HfTi4S3Se7 (space group P3m1) | rVV10 | formation enthalpy -1.21 eV/atom
GeNb3C3Sn (space group Pmm2) | HSE (remark: doubtful: it includes the strain energy of another functional's geometry) | formation enthalpy 0.23 eV/atom
ordered PbSe0.75Te0.25 (space group C2/m) | HSE | formation enthalpy -0.56 eV/atom
NiAs-type IrSn | DFT-LDA | formation enthalpy -0.23 eV/atom
GaO (space group F-43m) | PBEsol+D3 | formation enthalpy -1.11 eV/atom
Sc3Pd2Zn3Si (space group P-62m) | r²SCAN | formation enthalpy -0.67 eV/atom
BaSr2S3 (space group Immm) | BLYP | formation enthalpy -2.29 eV/atom
CdZnS2 (space group I-42d) | r2SCAN+D3(BJ) | formation enthalpy -0.93 eV/atom
Sr6SSe3Te2 (space group C2/m) | PET-OMAD-S (machine-learned potential) | formation enthalpy -1.96 eV/atom
Li2LaScTe4 (space group P2/m) | r2SCAN+rVV10 (remark: doubtful: it includes the strain energy of another functional's geometry) | formation enthalpy -1.47 eV/atom
ZnCuGaAl (space group Cmme) | PET-OMat-S (machine-learned potential) (remark: doubtful: it relaxed to a cell whose proportions differ from the given one's by over 8%) | formation enthalpy -0.02 eV/atom
Rb2PbZn2S4 (space group C2/m) | rSCAN (remark: doubtful: it includes the strain energy of another functional's geometry) | formation enthalpy -1.04 eV/atom
LaY3Ag2 (space group P4/mmm) | rSCAN | formation enthalpy -0.21 eV/atom
MgZrZnSn (space group Pmmm) | BLYP (remark: doubtful: it includes the strain energy of another functional's geometry) | formation enthalpy -0.22 eV/atom
Ag2GeTe3 (space group Cmc21) | r2SCAN+SOC | formation enthalpy -0.08 eV/atom
LiYSSe (space group R3m) | DFT-LDA | formation enthalpy -1.88 eV/atom